First-principles data

When an ordered monolayer of the alcohol C12H26O (R-OH → RO* + ½ H2, R = dodecyl) on clean Cu(111) (4.55 molecules per nm², 1 per cell) is calculated with rev-vdW-DF2, the number of gauche bonds in the tails is 0 per cell, the mean number of bonds to the surface is 3 per molecule and the mean bond length from the molecule's O to the surface's Cu is 2.04 Å.